First-principles data

[r2SCAN+rVV10] Mg3In4 (space group R-3): magnetization M = 0.00 Bohr magnetons per atom
[r²SCAN] Hg4Ag2Hf6N3 (space group C2/m, monoclinic): calculated density = 13.67 g/cc, energy above the convex hull of competing phases = 52 meV atom⁻¹, cohesion energy = 4.82 eV/atom, total DOS at the Fermi energy = 0.27 per eV per atom
[the study of doping limits (r2SCAN+rVV10, against HSE06's band edges)] InSbSe (space group P3m1): lowest Fermi level attainable by p-type doping, referenced to the VBM = -0.80 eV
[HSEsol] Zn6HgO7 (space group R3, rhombohedral): E_form = -1.37 eV/atom